Calculated properties

compound & symmetry & functional & remark & result \\
\hline
TiTaC2 & R-3m & r2SCAN & - & E_form -0.9 eV atom⁻¹ \\
P63/mmc Zr(0001) on F-43m BP(111)B & - & r²SCAN+rVV10 & this method failed a lab check: work of separation & work of interfacial separation 3.83 J/m2 \\
Pm-3m HoRh(110) on Fd-3m Mg2GeO4(110) & - & r²SCAN+rVV10 with HSE06 band edges & this method failed a lab check: a barrier's change between two metals on one substrate; 4f levels left out & n-SBH 0.883 eV; p-SBH 4.37 eV \\
P42/mmc PtS(101) on I4/mmm Ca4P2O(001) & - & r²SCAN+rVV10 & - & work of interfacial separation 1.17 J/m2; shortest distance across the interface 2.23 Å; interface dipole 2.34 eV \\
orthorhombic AcCu2Al5 intermetallic & Immm & r2SCAN & - & E_form -0.4 eV atom⁻¹ \\
Fddd BaAu2P4(001) on Fddd InOF(100) & - & r²SCAN+rVV10 & - & shortest distance across the interface 2.10 Å \\
MgAl2O4(100) with a Ti3AlN(100) overlayer & - & r²SCAN+rVV10 & - & shortest distance across the interface 1.87 Å \\
Mo0.75W0.25Te2/WSTe van der Waals heterostructure & - & r²SCAN+rVV10 with HSE06 band edges & - & conduction band offset E_c(Mo0.75W0.25Te2) − E_c(WSTe) -0.661 eV \\
BP(110) with an AlAs(110) overlayer & - & r²SCAN+rVV10 & - & work of interfacial separation 1.62 J/m2; shortest distance across the interface 2.07 Å; interface dipole -1.01 eV \\
Na2S(110) with an As2Te3(001) overlayer & - & r²SCAN+rVV10 & - & work of interfacial separation 0.306 J/m2; shortest distance across the interface 2.32 Å; interface dipole 0.761 eV \\
AlP(110) with a hexagonal GaN(11-20) overlayer & - & r²SCAN+rVV10 & - & work of interfacial separation 1.69 J/m2; shortest distance across the interface 1.79 Å; interface dipole -0.685 eV \\
F-43m GaN(111)B on Pmn21 AgCd2GaS4(110), fit 2 & - & r²SCAN+rVV10 & - & shortest distance across the interface 1.77 Å \\
HfH2(101) with a Li(110) overlayer, fit 2 & - & r²SCAN+rVV10 & - & work of interfacial separation 1.44 J/m2; shortest distance across the interface 1.87 Å; work function of Li minus that of HfH2 -0.485 eV \\
PbTe(100)/Ba5Sb4(001) interface, fit 2 & - & r²SCAN+rVV10 with HSE06 band edges & - & valence band offset E_v(PbTe) − E_v(Ba5Sb4) -0.435 eV; conduction band offset E_c(PbTe) − E_c(Ba5Sb4) -0.763 eV \\
Al0.3125Ga0.6875As0.5625P0.4375/In0.25Al0.75As0.3125P0.6875 heterostructure, strained to In0.25Al0.75P (001) & - & HSE06 + spin-orbit coupling & - & conduction band offset E_c(In0.25Al0.75As0.3125P0.6875) − E_c(Al0.3125Ga0.6875As0.5625P0.4375) -0.300 eV; valence band offset E_v(Al0.3125Ga0.6875As0.5625P0.4375) − E_v(In0.25Al0.75As0.3125P0.6875) 0.294 eV; calculated E_g(Al0.3125Ga0.6875As0.5625P0.4375) 2.01 eV; calculated E_g(In0.25Al0.75As0.3125P0.6875) 2.00 eV \\
Ni(111) with a Sn(100) overlayer & - & r²SCAN+rVV10 & - & work of interfacial separation 2.71 J/m2; shortest distance across the interface 2.47 Å; work function of Sn minus that of Ni -0.856 eV \\
Fe(110) on HfO2(111) (baddeleyite structure) & - & r²SCAN+rVV10 with HSE06 band edges & - & n-SBH 1.61 eV \\
trigonal mercury niobium telluride (HgNb6Te8) & P-3 & r2SCAN & - & total magnetic moment per atom 0.0 μB/atom \\
Fd-3m MgSc2S4(100) on P41212 TeO2(100) & - & r²SCAN+rVV10 & - & work of interfacial separation 1.18 J/m2; shortest distance across the interface 1.96 Å; interface dipole 1.58 eV \\
I4/mmm In(101) on Fd-3m ZnAl2O4(100), fit 4 & - & r²SCAN+rVV10 with HSE06 band edges & this method failed a lab check: a barrier's change between two metals on one substrate & n-SBH 2.22 eV; p-SBH 3.82 eV \\
Im-3m Ta(110) on I-42d AgGaSe2(101) & - & r²SCAN+rVV10 & this method failed a lab check: work of separation & work of interfacial separation 2.51 J/m2 \\
SrN2O6(110) with an Ag2F(01-11) overlayer & - & r²SCAN+rVV10 & this method failed a lab check: work of separation & work of interfacial separation 0.442 J/m2 \\
Pt2Si(112) with a Sn(110) overlayer & - & r²SCAN+rVV10 & - & work of interfacial separation 2.16 J/m2; shortest distance across the interface 2.76 Å; work function of Sn minus that of Pt2Si -0.765 eV \\
Bi2MgO6(110) with a Ni3S2(01-12) overlayer & - & r²SCAN+rVV10 & - & shortest distance across the interface 1.81 Å; interface dipole -1.96 eV \\
Fm-3m Pb(100) on I4/mcm Zr2Si(101), fit 2 & - & r²SCAN+rVV10 & - & work of interfacial separation 2.11 J/m2; shortest distance across the interface 2.80 Å; work function of Pb minus that of Zr2Si 0.533 eV \\
HfS2(0001) with a SiC(111)B [F-43m] overlayer & - & r²SCAN+rVV10 & - & work of interfacial separation 0.694 J/m2; shortest distance across the interface 2.22 Å; interface dipole -0.0587 eV \\
BiOF(001)/cubic ZnS(110) interface, fit 2 & - & r²SCAN+rVV10 with HSE06 band edges & - & valence band offset E_v(BiOF) − E_v(ZnS) -2.02 eV; conduction band offset E_c(BiOF) − E_c(ZnS) -1.22 eV \\
Fm-3m Al(100) on Fm-3m RbF(100), fit 2 & - & r²SCAN+rVV10 & - & shortest distance across the interface 1.77 Å; interface dipole 2.08 eV \\
KLaTe2(10-14)/GaAs(110) interface & - & r²SCAN+rVV10 with HSE06 band edges & - & valence band offset E_v(KLaTe2) − E_v(GaAs) -0.516 eV; conduction band offset E_c(KLaTe2) − E_c(GaAs) 0.137 eV \\
La2Si2O7(001) with a LaZn5(10-10) overlayer & - & r²SCAN+rVV10 & this method failed a lab check: work of separation & work of interfacial separation 1.57 J/m2 \\
GaSb(110)/OsAl2(001) interface, fit 3 & - & r²SCAN+rVV10 with HSE06 band edges & - & valence band offset E_v(GaSb) − E_v(OsAl2) 0.653 eV; conduction band offset E_c(GaSb) − E_c(OsAl2) 0.233 eV \\
hexagonal MoTe2(0001) with a LaOF(101) overlayer & - & r²SCAN+rVV10 & - & work of interfacial separation 0.330 J/m2; shortest distance across the interface 3.15 Å; interface dipole -0.0996 eV \\